First-principles data

densified a-SiO2, one HCl molecule, single-cell bottleneck in a ring containing 11 silicon and 11 oxygen atoms, center-to-nearest-atom distance 1.39 Å in the pristine glass, closest approach 2.03 Å between H and O | rev-vdW-DF2 on r2SCAN+rVV10 geometries (remark: not checked against measurements; the glass is a bond-switching model; for the intact gas, which may also react with the glass) | barrier to permeation (highest point of the easiest path through the glass, relative to the free gas) 3.02 eV | barrier to diffusion (highest point of the easiest path through the glass, relative to the lowest site) 2.65 eV
the gas-phase dissociative ionization e⁻ + Cr(CO)3 → Cr(CO)2 + CO⁺ + 2 e⁻ | r2SCAN-D4//ωB97X-D3(BJ) (remark: not checked against measurements; a ground state's spin is unsure) | thermochemical threshold energy at 0 K 15.26 eV
bare Si(100), with buckled dimers (p(2×2)), surface Si atom (bonded to 3 Si, and to Cl of the adsorbate; 0.3 Å below the adsorbate-free surface's top heavy atom; one of 2 alike) beside reacted SOCl2 (split into OS (on Si) and 2 × Cl (on Si)), coverage 0.85 per nm² | HSE06 ΔSCF on r2SCAN+rVV10 geometries (remark: its lab check passed, but had no case like this; other products may be lower) | core-level Si 2p3/2 binding energy (from the vacuum level of the adsorbate-free surface, calibrated to one measured line) 105.08 eV | core-level Si 2p3/2 binding-energy shift (relative to the substrate's own line) 0.79 eV
Si(001)–Si4O5N2 interface, N atom (bonded to 1 H at 1.03 Å and 3 Si at 1.78 to 1.84 Å; bonded to the added H; 4.0 Å into the amorphous Si4O5N2 from the interface) at interstitial H (charge +1; 4.9 Å into the amorphous Si4O5N2 from the interface) in a stack | HSE06 (remark: one small model of the interface) | intrinsic-atomic-orbital (IAO) charge of N (ground state) -0.99 e
H-covered Si(110) surface, apart from the reacting sites, reaction Ge2H6(g) → GeH3* + GeH3* (dissociative adsorption; GeH3 goes to the Si atom and GeH3 to the Ge atom) at two bonded surface atoms (bare Si and bare Ge), surface cell area 1.25 nm² | rev-vdW-DF2//r2SCAN+rVV10 (remark: r2SCAN+rVV10 missed its lab check on barriers; other bonds change too; the product isn't quite the equation's) | reverse barrier 0.79 eV
wurtzite ZnO, Cu(i) defect, charge state +1 | HSE06 | on-site force constant of Cu (softest direction) 2.4 eV/Å² | on-site force constant of Cu (intermediate direction) 10.3 eV/Å² | on-site force constant of Cu (stiffest direction) 33.3 eV/Å²
amorphous In-Ga-Zn oxide (In:Ga:Zn = 1:3:2), O atom (bonded to 2 In and 1 Ga at 1.80 to 2.24 Å), defect-free, quenched sample 4 | r2SCAN with semicore states (remark: such values missed their lab check; a learned potential made the glass) | quadrupole coupling C_Q of ¹⁷O 5.38 MHz
H-passivated 4H-SiC(0001), reaction CH3(g) + H* → CH4(g) (abstraction by a radical) at a surface Si atom, surface cell area 0.98 nm² | HSE06-D3(BJ)//r2SCAN+rVV10 (remark: not checked against measurements) | adsorption energy before reaction (negative if bound) -0.12 eV | reaction energy (from the separated reactants to the separated products) -0.80 eV | reaction energy (from the separated reactants to the adsorbed products, before desorption) -0.93 eV | desorption energy of the gaseous product 0.13 eV
the gas-phase dissociative ionization e⁻ + TeOF4 → TeOF3⁺ + F + 2 e⁻ | ωB97M-V//ωB97X-D3(BJ) (remark: not checked against measurements; unsure, as CCSD(T) disagrees; a ground state's spin is unsure) | thermochemical threshold energy at 0 K 14.02 eV
freestanding MgO thin film with (110) surfaces and 10 cation layers derived from the Fm-3m rocksalt structure, pristine surface | r2SCAN+rVV10 (remark: not checked against measurements) | spacing between cation layers 1 and 2 (counted from the surface, mean of both faces) 1.283 Å | spacing between cation layers 2 and 3 (counted from the surface, mean of both faces) 1.578 Å | spacing between cation layers 3 and 4 (counted from the surface, mean of both faces) 1.445 Å | spacing between cation layers 4 and 5 (counted from the surface, mean of both faces) 1.499 Å | spacing between cation layers 5 and 6 (counted from the surface, mean of both faces) 1.470 Å
layered hexagonal phase of AlN containing zinc at 8.33% and tantalum at 4.17% of the cation sites, constrained to stay flat, 0 GPa, Al42Zn4Ta2N48 quasirandom supercell, single configuration | HSE06 on r2SCAN+rVV10 geometries (remark: not checked against measurements) | highest filled level relative to the wurtzite phase's (aligned at the anions) 0.84 eV | lowest empty level relative to the wurtzite phase's (aligned at the anions) -0.32 eV
bilayer of PtSSe (S-Pt-Se from the bottom) on H-MoTe2 in AbA BaC stacking, stacking listed bottom to top, anions in uppercase, layers strained to a common in-plane lattice constant | HSE06-D3(BJ) on r2SCAN+rVV10 geometries (remark: not checked against measurements) | electrostatic potential step (vacuum above minus below) 554.0 mV
alpha-Al2O3 (space group R-3c), Ge on Al's site next to interstitial H, charge -2 | r²SCAN (remark: such values missed their lab check, which had only other elements) | initial-state Al 2p binding-energy shift from the perfect crystal (one atom 2.5 Å from the defect's centre) -0.39 eV | initial-state Al 2p binding-energy shift from the perfect crystal (one atom 2.9 Å from the defect's centre) -0.71 eV | initial-state Al 2p binding-energy shift from the perfect crystal (mean over 3 atoms 3.0 Å from the defect's centre) -0.74 eV | initial-state Al 2p binding-energy shift from the perfect crystal (one atom 3.7 Å from the defect's centre) -1.10 eV
antipolar Pbca ZrO2 (100) slab in vacuum (8 cation layers), indexed with a = 10.1 Å, b = 5.3 Å, c = 5.1 Å, no adsorbates | r2SCAN on r2SCAN+rVV10 geometries (remark: not checked against measurements) | surface energy (mean of both faces) 1.9 J/m² | energy relative to the bulk monoclinic (P21/c) phase 431.4 meV per cation | energy of the crystal that it was cut from relative to the bulk monoclinic (P21/c) phase 39.8 meV per cation | magnitude of the difference between its faces' vacuum levels 0.00 eV
gas-phase reaction GaMe2(dmae) → GaMe2 + dmae, dmae: 2-dimethylaminoethoxo | PBE0-D3(BJ) | Ga-O distance to the leaving ligand in the reactant 1.856 Å | Ga-N distance to the leaving ligand in the reactant 2.161 Å | total Wiberg-Mayer bond order to the leaving ligand 1.05 | Bader charge on the leaving ligand in the reactant -0.61 e | electronic dissociation energy to unrelaxed fragments 482 kJ/mol
NiAl(110) (clean surface), Si atom (bonded to 2 Cl, and to 2 Ni of the surface) of intact adsorbed SiCl2, at a coverage of 1.08/nm² | r2SCAN+rVV10 | bond length Si-Cl 2.09 Å | bond length Si-Ni (to the surface) 2.24 Å | height above the adsorbate-free surface's top heavy atom 1.7 Å